crystal & space group & system & theory & remark & result \\
\hline
WAlAs & I4mm & - & rSCAN & doubtful: it includes the strain energy of another functional's geometry & energy of formation -0.12 eV/atom \\
trigonal indium gallium aluminum arsenide In$_3$Ga$_2$AlAs$_6$ & P3m1 & Sn substituting for As ($\mathrm{Sn_{As}}$) (site 6 of 6), 1 in every 18 substituted & DFT (PBEsol) & - & lattice constant a 4.187 Å; lattice constant c 20.43 Å; mean distance from the doped site to its 4 nearest neighbours 2.659 Å; change in volume per atom 1.342 % \\
ThCu$_2$ intermetallic & - & (10$\bar{1}$1) surface slab, ≈10 Å thick, Cu → Au substitution at the outermost Cu sites & DFT (PBEsol) & - & work function 3.70 eV \\
hexagonal tungsten molybdenum carbide WMo$_2$C$_3$ & P$\bar{6}$m2 & - & r2SCAN+SOC & - & calculated band gap 0.00 eV \\